First-principles data

Calculations on WMo (space group Cmmm) with vdW-DF-cx yield a density of states within about 0.2 eV of the Fermi level of 0.539 states/eV per atom.